First-principles data

Cs2PdF3Br in Amm2, no. 38, biaxially strained by -2.25% in the (001) plane, cell otherwise fixed / HSE06 hybrid DFT / average nearest-neighbor distance 2.330 Å / shortest center-to-vertex distance in the Pd coordination polyhedron 1.966 Å / distance from Pd to its farthest first-shell neighbor 2.014 Å
NpAsTe in P4/nmm, no. 129, +3% [001] uniaxial strain, lateral dimensions fixed / DFT (PBEsol) / magnetic moment per atom 1.21 Bohr magnetons per atom
Pt2NiCu9 in Cmmm, +1.5% biaxial strain in the (001) plane / r2SCAN meta-GGA / electronic density of states near the Fermi level (within about 0.4 eV) 0.542 states/eV per atom / E_strain 1.870 meV/atom / ⟨σ∥⟩ (tension positive) 1.584 GPa
TaNb2WC4 in R3m, no. 160, in the ZrNb2WC4 lattice / HSE06 hybrid DFT / electronic density of states near the Fermi level (within about 0.2 eV) 0.293 states/eV per atom
In2O3 in Pnma / HSE06 hybrid DFT / unit-cell edge length a 5.779 Å / lattice parameter b 3.184 Å / lattice parameter c 13.15 Å / ρ 7.624 g cm⁻³ / average nearest-neighbor distance 2.115 Å; vs experiment: In2O3 (cubic, Ia-3): density = 7.18 g/cm³ (298 K)
CsVCl3 in P63/mmc, +1.5% biaxial strain in the (0001) plane, other dimensions held / PET-OMat-S (machine-learned potential) / E_strain 1.162 meV/atom / ⟨σ∥⟩ (tension positive) 0.400 GPa
La2Pt8NiPd in P6/mmm, no. 191, (10-10) in-plane biaxial strain of +2% / HSE06 hybrid DFT / electronic density of states near the Fermi level (within about 0.4 eV) 0.546 states/eV per atom
C18H8Se4 in P21/c, no. 14, in the C18H8S4 lattice / rVV10 / harmonic average of the effective mass of holes over crystal directions 0.946 m0
Co6PtGe4 in P3m1, -1.5% biaxial strain in the (0001) plane / DFT-LDA / electronic density of states near the Fermi level (within about 0.4 eV) 1.142 states/eV per atom / spin polarization near the Fermi level -24.26 % / largest local magnetic moment (spin contribution) 0.939 Bohr magnetons
RaSr2Pb6As6 in P-31m, no. 162 / r2SCAN meta-GGA / calculated Eg 0.42 eV
LiCN in Pnma / MN15-L (remark: doubtful) / harmonic average of the effective mass of holes over crystal directions 3.723 m0
Ti3CrCN in Amm2, on the lattice of Ti3MoCN / DFT (PBEsol) / electronic density of states near the Fermi level (within about 0.2 eV) 0.524 states/eV per atom / spin polarization near the Fermi level -4.91 % / largest local magnetic moment (spin contribution) 0.662 Bohr magnetons